formula & system & functional & remark & quadrupole coupling constant C_Q(²⁷Al) [MHz] & Voronoi spin population of the atom [electrons] \\
\hline
wurtzite aluminum nitride & titanium incorporated on the aluminum sublattice paired with zirconium incorporated on the aluminum sublattice, charge 0, spin 1, about Cs symmetry, nucleus: Al with 4 N at 1.83 to 1.90 Å, 3.23 Å from the atom with the most spin, mean of 2 alike & DD-PBE0 on HSE06 geometries & the ground state is unsure & 3.51 & 0.014 \\